Calculated properties

At the r2SCAN level, tetragonal Ru5GeSi4(110) [#123] (8.3 Å thin film) shows a surface energy of 1.66 J/m².